Simulation summary

Q: What does r²SCAN+D3(BJ) give for P substituting for As in In2Ga5As2Sb5 [Imm2] (1 in 4) (remark: doubtful: it includes the strain energy of another functional's geometry)?
A: The substitution energy E_sub is 0.07 eV.